First-principles data

Compound  Space group  Theory  Offset of the lowest direct bandgap above the fundamental bandgap in one-shot GW before excitonic corrections [eV]
orthorhombic lanthanum indate  Pnma, No. 62  G0W0 from r2SCAN  0.00
rhombohedral ZnIn2SnO6  R3, No. 146  G0W0 from r2SCAN  0.06
hexagonal calcium zinc oxysulfide  P6_3mc, No. 186  G0W0 from r2SCAN  0.00
rhombohedral YIn(BO3)2  R-3, No. 148  G0W0 from r2SCAN  0.47
cubic spinel zinc indate  -  G0W0 from r2SCAN  0.04